At the r²SCAN level, RuSr3O6 (P21/c) shows a density ρ of 5.25 g/cc, an E_compound − E_competing phases of 26 meV per atom and an atomisation energy per atom of 5.19 eV per atom.